Computed values

Compound	Symmetry	Case	Method	Result
YZn$_{6}$Sb	P4/mmm	-	HSE06	average volume per atom 19.5 Å^3/atom
HgPb$_{3}$Se$_{3}$Te	R3m	4 GPa	PET-OMAD-S (machine-learned potential)	lowest Γ-point phonon frequency excluding acoustic modes (imaginary reported as negative) 25.78 cm⁻¹